Compound, Symmetry, Case, Method, Remark, Result, lab value
MgO2Zn, P3m1, P3m1 order with 50% unlike pairs, GGA-PBE, -, atomic volume 12.2 Å^3/atom, -
CdO2Zn, R3m, "+2% biaxial strain in the (0001) plane, other dimensions held", GGA-PBE, -, average nearest-neighbor distance ⟨d_NN⟩ 2.072 Å; shortest Cd–neighbor distance in the first coordination shell 2.213 Å; maximum distance from Cd to its first-shell neighbors 2.253 Å, -
Al2CS, R3m, +1% uniaxial strain along [1-100], GW (G₀W₀@PBEsol), -, computed E_g (direct) 2.623 eV, -
AlN2Sc, P4/mmm, -, GW (G₀W₀@PBE), -, computed E_g (direct) 1.743 eV, -
Hf2ZrSi3O12, P1, -, WC, doubtful: it includes the strain energy of another functional's geometry, formation enthalpy -3.05 eV/atom, -
C2ScTi, R-3m, +1% uniaxial strain along [0001], GGA-PBEsol, -, atomic volume 11.1 Å^3/atom, -
rutile HfO2, P42/mnm, +2% uniaxial strain along [110], GGA-PBE, -, hole effective mass m_h* harmonically averaged over directions 2.256 m₀, -
AlCu, Pm-3m, at 8 GPa, GGA-PBE, -, computed E_g 0.00 eV, "AlCu (C2/m) at ambient pressure: band gap = 0 eV (metallic, no gap)"